Computed values

We ran r2SCAN+rVV10 on a Mo0.75W0.25S2/MoSe2 van der Waals heterostructure and found that its areal binding energy is 17.53 meV Å⁻², its separation between the two sheets is 3.446 angstrom and its interface dipole potential step is 0.012 eV.
When a-Nb0.9Si0.1O2.45 in contact with 4H-SiC is calculated with r2SCAN with hybrid band edges (remark: a learned potential made the glass), the hole barrier height is 2.51 eV.
We ran r2SCAN+rVV10 on the Al (100)/BaGeO3 (001) interface (remark: this method failed a lab check: work of separation) and found that its separation work is 0.79 J/m2.
When crystalline V3MoN4 on a-HfO2, interfacial oxygen 4.5 nm⁻² is calculated with r²SCAN (remark: a learned potential made the glass; this method failed its lab check), the metal gate effective work function is 5.157 eV.
We ran r2SCAN with HSE06 band edges on CrP2 on top of GaN (0001) (remark: this method failed its lab check) and found that its E_c − E_F at the interface is 0.79 eV and its E_F − E_v at the interface is 2.36 eV.
When Ga in place of Si at the interface of C54-TiSi2(311) on Si(111) (1.3×10¹⁴ per cm²) is calculated with HSE (remark: the contact is strongly strained; an idealized interface; the same calculation in r2SCAN failed its lab check), the substitutional impurity energy in the bulk of the silicon, referenced to the principal interfacial site is 1.35 eV, the solute energy relative to the main interface site (Si site, third atomic layer on the Si side) is 0.60 eV, the energy at the substitutional site in the second Si atomic layer relative to the main interface site is 0.00 eV, the relative energy E_rel on a lattice site in the 1st atomic plane of Si (main interface site taken as zero) is 0.12 eV and the site energy of the impurity at a bulk Si lattice site in C54-phase TiSi2 with respect to the main interface site is 0.79 eV.
We ran r²SCAN on HfSi2 on top of Si (001), with segregated As and found that its interfacial energy σ is 0.99 J/m2.
We ran r2SCAN+rVV10 on I41/amd YSi2(101) on Pnma BaCu2Se2(001) (remark: this method failed a lab check: work of separation) and found that its separation work is 1.72 J/m2.
We ran r2SCAN+rVV10 on the MoSi2 (001)/Cu2HgSiS4 (110) interface and found that its shortest distance across the interface is 2.23 angstrom and its interfacial dipole energy is 0.11 eV.
We ran r2SCAN with HSE06 band edges on V3Si on top of BeTe (001) (remark: this method failed a lab check: a barrier's change between two contacts on one III–V crystal; this method failed a lab check: a barrier's change between two nitrides or other such compounds on Si or Ge) and found that its E_c − E_F at the interface is 1.74 eV and its E_F − E_v at the interface is 0.67 eV.
When the Al0.5625Ga0.4375As–Si0.0625Ge0.875Sn0.0625 heterointerface, (110) orientation, at the in-plane lattice constant of Ge is calculated with HSE06 + SOC, the band offset VBM(first layer) − VBM(second layer) is -1.017 eV, the theoretical E_g(first layer) is 1.941 eV and the theoretical E_g(second layer) is 0.595 eV.
We ran r²SCAN on F_i at the Mo(110)/4H-SiC(0001) interface (at a coverage of 1.22 × 10¹⁴ atoms cm⁻²) (remark: another sort of site lies lower; the contact is strongly strained; the reference site may not be converged; a lone dopant may differ; an idealized interface; this method failed its lab check on Si and Ge) and found that its segregation energy from bulk 4H-SiC is -4.32 eV, its solute segregation energy ΔE_seg referenced to a bulk-like site in Mo is -4.23 eV and its transfer energy of the impurity from bulk 4H-SiC to bulk Mo is -0.09 eV.
We ran r2SCAN+rVV10 on monolayer HfS2 on NbC(100) and found that its unrelaxed work of separation W_sep is 0.935 J/m2, its sheet-to-surface distance is 2.766 angstrom, its work function Φ of the contact is 3.711 eV and its E_vac(with sheet) − E_vac(without sheet) is 1.321 eV.
When Ni2P on top of GaSb (001) is calculated with r²SCAN, the interfacial energy σ is 0.82 J/m2.
When the AlGaAs2 (001) [zincblende (100)]/ZnSnP2 (100) heterojunction, lattice match 2 is calculated with r2SCAN+rVV10 (remark: not checked against measurements), the band offset VBM(film) − VBM(substrate) is 0.01 eV and the band offset CBM(film) − CBM(substrate) is 0.09 eV.
We ran r2SCAN+rVV10 on F-43m GaAs(100) on I-42d ZnSnAs2(100), fit 3 and found that its minimum film–substrate interatomic distance is 2.42 angstrom.
We ran r2SCAN+rVV10 on the NdTe (100)/4H SiC (0001)A interface (remark: this method failed a lab check: work of separation) and found that its separation work is 2.30 J/m2.
We ran r2SCAN+rVV10 on the Pt (100)/Nb3Te4 (10-10) interface and found that its separation work is 2.42 J/m2 and its shortest distance across the interface is 2.51 angstrom.
When Ni4B3 on top of BP (110) is calculated with r²SCAN, the interfacial energy σ is 1.98 J/m2.
When Fm-3m Cu(110) on R3m KNO3(11-20) is calculated with r2SCAN+rVV10 with HSE06 band edges (remark: this method failed a lab check: a barrier's change between two metals on one substrate), the E_c − E_F at the interface is 0.50 eV and the E_F − E_v at the interface is 4.56 eV.
We ran r2SCAN+rVV10 on the TiS2/PbI2 monolayer junction and found that its unrelaxed work of separation W_sep is 0.198 J/m2, its sheet-to-surface distance is 3.444 angstrom, its work function Φ of the contact is 6.008 eV and its E_vac(with sheet) − E_vac(without sheet) is -0.199 eV.
We ran r²SCAN on Y-for-Ti substitution at the TiSi2(010)/Si(001) interface, TiSi2 in the C54 phase (at a coverage of 1.35 × 10¹⁴ atoms cm⁻²) (remark: an idealized interface; this method failed its lab check) and found that its Φ_Bn is 0.23 eV and its p-type Schottky barrier height is 0.55 eV.
We ran r2SCAN+rVV10 on the WC (10-10)/NaI (100) interface and found that its shortest distance across the interface is 3.24 angstrom and its interfacial dipole energy is 0.36 eV.
When the MgAu (110)/BAs (110) interface is calculated with r2SCAN+rVV10 (remark: this method failed a lab check: work of separation), the separation work is 1.59 J/m2.
We ran r2SCAN+rVV10 on the LiZnN (110)/AlF3 (10-14) interface and found that its separation work is 1.97 J/m2, its shortest distance across the interface is 1.75 angstrom and its interfacial dipole energy is -4.29 eV.
When the anatase-structured TiO2 (101)–Rh (111) interface is calculated with r2SCAN+rVV10, the separation between the metal and substrate slabs is 1.87 angstrom.
We ran a dielectric-dependent hybrid + SOC on the β-Al0.75Ga1.25O3–β-Al0.25In0.25Ga1.5O3 heterointerface, (−201) orientation, at the in-plane lattice constant of β-Ga2O3 (remark: this method failed a lab check: barrier for holes) and found that its band offset VBM(first layer) − VBM(second layer) is -0.223 eV.
We ran r2SCAN+rVV10 on P42/nmc HfO2(101) on C2221 Y3TaO7(110) and found that its separation work is 3.32 J/m2, its shortest distance across the interface is 2.01 angstrom and its interfacial dipole energy is 0.63 eV.
When crystalline Nb3TaC4 on a-HfSiO4, interfacial oxygen 7 nm⁻² is calculated with r²SCAN (remark: a learned potential made the glass; this method failed its lab check), the metal gate effective work function is 4.569 eV.
We ran r2SCAN+rVV10 on Pt(111) on Ti5Si3(10−10) (Mn5Si3 structure) (remark: this method failed its lab check) and found that its ideal work of separation (W_sep) is 5.29 J/m2, its work of adhesion W_ad (at most 2γ_metal) is 4.20 J/m2 and its θ_c is 0 degrees.
When the Cr2AlC (0001)/Mg2Ge (111) interface is calculated with r2SCAN+rVV10, the shortest distance across the interface is 2.52 angstrom and the interfacial dipole energy is 1.95 eV.
When a HgI2/Sb2Te2Se van der Waals heterostructure is calculated with r2SCAN+rVV10 with HSE06 band edges, the band offset CBM(top layer) − CBM(bottom layer) is 0.603 eV.